According to MACE-MPA-0+D3(BJ) (machine-learned potential), Bi2TeSSe (Pm) has a bulk modulus of 31 GPa.
At the PBEsol level, the (110) YScAs2 surface (P4/mmm) (5.6 Å film) shows a workfunction of 4.02 eV.